DFT results

[LDA] PtIrMo4Nb2 [Pm], uniaxially strained by -0.8% along [010]: calculated electronic band gap = 0.00 eV
[HSE06@PBE] hexagonal Ge2Sb2Te5 [P-3m1], (0001) plane strained biaxially by -2.4%: calculated smallest direct gap = 0.644 eV [expt.: unstrained Ge2Sb2Te5 (hexagonal, P-3m1): optical gap 0.5 eV]
[PBEsol] B35 FeGe, FM spin arrangement (remark: doubtful: it includes the strain energy of another functional's geometry): formation enthalpy = -0.18 eV per atom
[PBE] TiLuSeO6 [P312], P = 4 GPa (remark: doubtful: the average over energy may be far from the value at the Fermi level itself, and can even change the other way): density of electronic states g(E) within roughly 0.2 eV on either side of the Fermi level = 0.486 states/eV per atom